DFT results

Within r²SCAN, Mg2Sc6CS in Fm-3m is found to have an absorption of a small sphere in water (400 to 700 nm) of 19 μm²/μm³ and an absorption of a small sphere in water (700 to 1350 nm) of 5.6 μm²/μm³. Within r²SCAN, Rh2ZrIn in Fm-3m is found to have a states at the Fermi level per eV per atom of its element (Rh 4d) of 0.82, a states at the Fermi level per eV per atom of its element (Zr 4d) of 0.55, a states at the Fermi level per eV per atom of its element (In 5s) of 0.025 and a states at the Fermi level per eV per atom of its element (In 5p) of 0.43. Ga2BaSi2O8 in C2/c was studied in r²SCAN, where its nearest neighbours (Si–O) equals 1.61 Å, its nearest neighbours (Ga–O) equals 1.80 Å and its nearest neighbours (Ba–O) equals 2.63 Å. Sr6As2PTe in P21/c was studied in HSE06, where its calculated band gap equals 0.00 eV.